* monoclinic hafnium dioxide, Si_Hf–Nb_Hf complex, net spin 0 μB at charge +1 and 1 μB at charge 0: DD-r2SCAN (remark: the host also self-traps holes; such values missed their lab check) vertical PL energy, valence band hole captured by the defect at q = 0 3.47 eV, vertical optical ionization energy, hole to the valence band, initial charge state +1 5.39 eV
* α-gallium(III) nitride, S_N–Ca_Ga complex, net spin 1 μB at charge +1 and 0 μB at charge 0: HSE06 (remark: such energies were too low in their lab check) vertical luminescence energy for conduction-band electron capture, initial defect charge +1 2.31 eV, vertical optical ionization energy, hole to the valence band, initial charge state +1 0.90 eV
* m-zirconium oxide, Mn_Zr defect, net spin 4 μB at charge -1 and 5 μB at charge -2: HISS (remark: the host also self-traps holes; such values missed their lab check) vertical PL energy, valence band hole captured by the defect at q = -2 1.51 eV, vertical optical ionization energy, hole to the valence band, initial charge state -1 4.89 eV
* 3C-silicon carbide (F-43m), Ir_Si defect, net spin 0 μB at charge +1 and 1 μB at charge 0: HISS (remark: such values missed their lab check) vertical luminescence energy for conduction-band electron capture, initial defect charge +1 0.31 eV, vertical photoionisation energy for electron release from charge state 0 0.97 eV, vertical PL energy, valence band hole captured by the defect at q = 0 1.78 eV, vertical optical ionization energy, hole to the valence band, initial charge state +1 2.45 eV
* rhombohedral lanthanum aluminum oxide, Mn_Al defect, net spin 4 μB at charge 0 and 5 μB at charge -1: DD-r2SCAN (remark: such values missed their lab check) vertical luminescence energy for conduction-band electron capture, initial defect charge 0 0.81 eV, vertical photoionisation energy for electron release from charge state -1 3.80 eV, vertical PL energy, valence band hole captured by the defect at q = -1 2.44 eV, vertical optical ionization energy, hole to the valence band, initial charge state 0 5.44 eV
* HfZrO4 (Pc), Rh on Hf's site, net spin 0 μB at charge -1 and 1 μB at charge -2: r2SCAN (remark: such energies were too low in their lab check) vertical luminescence energy for conduction-band electron capture, initial defect charge -1 0.28 eV, vertical photoionisation energy for electron release from charge state -2 2.87 eV
* beta-gallia (C2/m), Ca_Ga defect, on the Ga site with 6 O neighbours at a mean 2.00 Å, net spin 1 μB at charge 0 and 0 μB at charge -1: r2SCAN (remark: such energies were too low in their lab check) vertical luminescence energy for conduction-band electron capture, initial defect charge 0 2.45 eV
* diamond cubic silicon, Nᵢ–Ge_Si complex, net spin 1 μB at charge 0 and 0 μB at charge -1, in a metastable form at charge 0: HISS (remark: such values missed their lab check) vertical luminescence energy for conduction-band electron capture, initial defect charge 0 0.70 eV, vertical photoionisation energy for electron release from charge state -1 1.06 eV, vertical PL energy, valence band hole captured by the defect at q = -1 0.36 eV, vertical optical ionization energy, hole to the valence band, initial charge state 0 0.72 eV
* wurtzite zinc(II) oxide (P6₃mc), Va_Zn–Ag_Zn complex, net spin 0 μB at charge -1 and 1 μB at charge -2: HSE06 (remark: such energies were too low in their lab check) vertical luminescence energy for conduction-band electron capture, initial defect charge -1 0.66 eV, vertical photoionisation energy for electron release from charge state -2 1.93 eV, vertical PL energy, valence band hole captured by the defect at q = -2 0.61 eV, vertical optical ionization energy, hole to the valence band, initial charge state -1 1.88 eV
* bixbyite yttrium(III) oxide, Ge_Y defect, on the Y site with 6 O neighbours at a mean 2.28 Å, net spin 0 μB at charge -1 and 1 μB at charge -2, in a metastable form at charge -1: HISS (remark: the host also self-traps holes; such values missed their lab check) vertical PL energy, valence band hole captured by the defect at q = -2 3.97 eV